DFT results

fcc copper (110) surface with one adsorbed fluorine atom per cell, 108 Å² surface supercell
functional: r2SCAN
average interfacial Cu-F bond length (added atoms to substrate): 1.93 Å